Simulation summary

orthorhombic ordered Ta0.25Nb0.75Sb in No. 25
functional: PBEsol
unit cell dimension a: 3.699 Å
unit cell dimension b: 3.707 Å
cell parameter along the c axis: 12.07 Å

monoclinic ordered Ge1.5Si1.5N4 in No. 6
functional: PBE
unit cell dimension a: 7.872 Å
unit cell dimension b: 3.017 Å
cell parameter along the c axis: 7.901 Å

rhombohedral ZrNb3C4 in No. 166
functional: PBE
unit cell dimension a: 3.205 Å
cell parameter along the c axis: 31.45 Å
theoretical density: 7.444 g/cm^3
⟨dNN⟩: 2.259 Å
minimum atomic pair distance r_min: 2.249 Å

orthorhombic ordered Mg0.8Zn0.2O in No. 71
functional: PBE
unit cell dimension a: 3.019 Å
unit cell dimension b: 4.263 Å
cell parameter along the c axis: 15.08 Å
theoretical density: 4.151 g/cm^3
⟨dNN⟩: 2.122 Å
mean bond length at the Zn site for 6-fold coordination: 2.156 Å

monoclinic ordered Hf0.5Zr0.25Ti0.25O2 in No. 3
functional: PBEsol
unit cell dimension a: 5.550 Å
unit cell dimension b: 5.556 Å
cell parameter along the c axis: 5.856 Å

rock-salt RbBr, sulfur replacing bromine (SBr), 6.25% S
functional: r2SCAN
unit cell dimension a: 6.920 Å
⟨dNN⟩ (dopant site, 6-fold coordination): 3.440 Å
atomic volume change ΔΩ/Ω0: -0.296 %

monoclinic Hf2ZrS6 in No. 12
functional: PBE+D3(BJ)
unit cell dimension a: 13.08 Å
unit cell dimension b: 3.616 Å
cell parameter along the c axis: 8.492 Å
theoretical density: 5.457 g/cm^3
⟨dNN⟩: 2.542 Å
lattice parameter β (conventional cell): 103.9 °

orthorhombic ordered Zn0.5Cd0.5F2 in No. 65
functional: PBEsol
unit cell dimension a: 6.966 Å
unit cell dimension b: 7.012 Å
cell parameter along the c axis: 3.304 Å
theoretical density: 5.222 g/cm^3
⟨dNN⟩: 2.064 Å
mean bond length at the Zn site for 6-fold coordination: 2.057 Å